formula  symmetry  method  result
AuAgPd  C2/m, no. 12  DFT (r2SCAN)  plasma frequency 6.08 eV; Fermi-surface rms average of v<sub>F</sub> 8.72 ×10⁵ m/s; ρλ 12.0 ×10⁻¹⁶ Ω m²; lowest plasma frequency ω<sub>p</sub> 5.22 eV; maximum Drude plasma frequency 6.81 eV; ρλ product along the best axis 9.11 ×10⁻¹⁶ Ω m²
Au<sub>2</sub>MgF<sub>12</sub>  P-4m2, no. 115  r²SCAN+rVV10  in-plane electron effective mass m*<sub>ab</sub> 1.5 m_e; m<sub>e</sub>*[001] 3.7 m_e